DFT results

Formula	Symmetry	Theory	DOS within ~0.2 eV of EF [states/eV per atom]	Mean magnitude of the group velocity on the Fermi surface [10⁵ m/s]
NiAs-type molybdenum mononitride	No. 194	DFT (LDA)	0.444	7.216